Calculated properties

tetragonal Co2TiTa [P4/mmm, No. 123], uniaxial strain ∥ [001]: -1.5%; r2SCAN meta-GGA; mean transverse strain 0.582 %
monoclinic WMoNbSSe5 [Cm, No. 8], ε_biax = +3.6% in the (001) plane; TM; density of states within about 0.2 eV of the Fermi level 0.325 states/eV per atom
monoclinic ordered WGe0.75Si1.25 [Cm, No. 8], ε_biax = +2.4% in the (010) plane; r2SCAN meta-GGA; density of states within about 0.4 eV of the Fermi level 0.160 states/eV per atom; energy relative to the unstrained cell 25.24 meV/atom; mean in-plane stress, positive in tension 11.45 GPa
triclinic C3H5NS2 [P-1, No. 2]; r²SCAN+D3(BJ); electron effective mass 3.28 electron masses
wurtzite zinc(II) oxide [P63mc, No. 186], ε_biax = +1.2% in the (10-10) plane; Tersoff (force field); energy relative to the unstrained cell 2.324 meV/atom; mean in-plane stress, positive in tension 2.690 GPa
InSe, sheet, -0.8% uniaxial strain along a shortest lattice vector; vdW-DF-C09; calculated band gap 1.58 eV
Ti2Si2O7 [C2/m]; MACE-MPA-0 (machine-learned potential); shear modulus (Hill average) 45.79 GPa; Young's modulus (Hill average) 125.3 GPa; Poisson's ratio (Hill average) 0.369; longitudinal speed of sound in a polycrystal 7.897 km/s; transverse speed of sound in a polycrystal 3.602 km/s; elastic Debye temperature 538.9 K
orthorhombic BiAuCs2 [Cmcm, No. 63]; r2SCAN meta-GGA; formation energy -0.55 eV per atom
BaSrScHfO6 [F-43m]; DFT (PBEsol) (remark: without LO-TO splitting); highest zone-center phonon 777 cm⁻¹
InMgTiCl6 [P312]; SevenNet-l3i5 (machine-learned potential); volume 28.0 Å³ per atom
tetragonal MoCrW2 [P4/mmm, No. 123]; RPA@r²SCAN; formation energy 0.04 eV per atom
Cs2MoI3Br3 [P-3m1], -1% biaxial strain in the (0001) plane; r2SCAN meta-GGA; density of states within about 0.4 eV of the Fermi level 0.483 states/eV per atom; spin polarisation near the Fermi level 76.06 %; largest spin moment on one atom 1.909 μB; energy relative to the unstrained cell 1.022 meV/atom; mean in-plane stress, positive in tension -0.351 GPa